First-principles data

The (110) facet of Mg2Co5SiB2 (space group P4/mbm) (without spin polarization) was studied in r²SCAN, where its surface energy equals 2.48 J/m².
Within r²SCAN, BaTa2O3(PO4)2 (space group R32) is found to have a density of 5.54 g/cm³ and a cohesive energy of 6.46 eV/atom.